Calculations on K3NpSb2Te6 (space group C2/m) with HSE06 hybrid DFT yield a calculated E_gap of 1.96 eV.
Calculations on Ba3Nb2MoO9 (space group P-3m1) with HSE06 hybrid DFT yield a calculated E_gap of 0.00 eV.
With r²SCAN+U, we obtain for CdCoP4O12 (space group C2/c) a calculated E_gap of 3.83 eV.
With r²SCAN+rVV10, we obtain for Rb2PdMoS4 (space group Fddd) a calculated E_gap of 0.76 eV.
Calculations on NH4C2HO4 (space group P21/c) with HSE06 hybrid DFT yield a calculated E_gap of 4.81 eV.
Calculations on Mn3Se4 (space group P-1) with HSE06 hybrid DFT yield a calculated E_gap of 0.00 eV.
Calculations on Ni2PdSe4 (space group P-1) with HSE06 hybrid DFT yield a calculated E_gap of 0.00 eV.
With HSE06 hybrid DFT, we obtain for Cs3RbPu2Br9 (space group C2/m) a calculated E_gap of 0.00 eV.